r²SCAN run on C (Fd3̄m, No. 227), substitutional iodine atom, defect charge of +1 finished: displacement of I from the lattice site = 0.27 Å